When YCmV2O8 in I-4m2 is calculated with DFT (r2SCAN), the average QTAIM atomic volume of Y is 12.2 Å³, the Bader basin volume averaged over Cm sites is 16.1 Å³, the average QTAIM atomic volume of V is 7.5 Å³ and the average QTAIM atomic volume of O is 15.3 Å³.
When BiIr2O6 in P-31m is calculated with DFT (r2SCAN), the Bi 6s electron count per atom (filled states) is 1.8, the barycentre of the filled part of the Bi 6s band referenced to the valence band edge E_v is -9.39 eV, the Bi 6p electron count per atom (filled states) is 1.2, the barycentre of the filled part of the Bi 6p band referenced to the valence band edge E_v is -5.22 eV, the Ir 5d electron count per atom (filled states) is 6.6 and the barycentre of the filled part of the Ir 5d band referenced to the valence band edge E_v is -3.81 eV.
When Mg3Pd in Pnma is calculated with DFT (r2SCAN), the 450 nm reflectance is 79 %, the 550 nm reflectance is 83 %, the 633 nm reflectance is 83 % and the 650 nm reflectance is 84 %.
We ran r2SCAN+rVV10 on C22H16CoN14S2 in P-1 and found that its m_e* along a is 10 m_0 and its electron effective mass along a direction 12° from [1−1−1] is 41 m_0.
When Hf2Rh5GaB2 in P4/mbm is calculated with DFT (r2SCAN), the average net Bader charge per Hf atom is 1.84 e, the average net Bader charge per Rh atom is -0.73 e, the average net Bader charge per Ga atom is 0.41 e and the average net Bader charge per B atom is -0.22 e.
We ran DFT (r2SCAN) on CaMg3Pd4 in P4/mmm and found that its shear modulus G is 17.7 GPa, its modulus of elasticity is 49.9 GPa, its ν is 0.40, its ρ is 6.54 g/cm3, its bulk modulus is 87.1 GPa and its universal elastic anisotropy index is 25.
We ran DFT (r2SCAN) on CoNi3 in I4/mmm and found that its Co–Ni nearest-neighbor distance is 2.45 Å and its nearest-neighbour Ni–Ni distance is 2.45 Å.
We ran hybrid DFT (HSE06) on SrCd5Cl12 in C2/m and found that its computed SOC-corrected band gap is 5.00 eV.
We ran r2SCAN+rVV10 on K2NaGaBr4 in P2/m and found that its energy above the convex hull is 79 meV atom⁻¹, its cohesive energy (E_coh) is 3.03 eV/atom and its ρ is 3.24 g/cm3.
When CaNiTa2N4 in Cmcm is calculated with DFT (r2SCAN), the average QTAIM atomic volume of Ca is 11.0 Å³, the average QTAIM atomic volume of Ni is 9.3 Å³, the average QTAIM atomic volume of Ta is 10.2 Å³ and the average QTAIM atomic volume of N is 12.0 Å³.
When BaCaZn2 in Amm2 is calculated with DFT (r2SCAN), the E_f is -0.18 eV/atom.
We ran r2SCAN+rVV10 on SbAsTe3 in Pnma and found that its volume per atom is 32.2 Å^3/atom.